At the r2SCAN level, Ti4RhN3 (space group P6_3/mmc) shows a magnetization M of 0.00 μB/atom.

At the r²SCAN+rVV10 level, In2S3 (space group P61) shows a magnetization M of 0.00 μB/atom.

At the r2SCAN level, yttrium oxycyanamide (space group Immm) shows a magnetization M of 0.00 μB/atom.

According to r2SCAN, Ni2MnLa (space group Cmcm) has a magnetization M of 0.00 μB/atom.